Computed values

## K3EuSi2O7 (#194)
r2SCAN meta-GGA results
volume: 16.2 Å³/atom

## LaPuN2 (#166)
r2SCAN meta-GGA results
volume: 16.6 Å³/atom

## MnRuPdSn (#119)
r2SCAN meta-GGA results
volume: 15.6 Å³/atom

## Na2SiSe4 (#12)
r2SCAN+rVV10 results
volume: 26.2 Å³/atom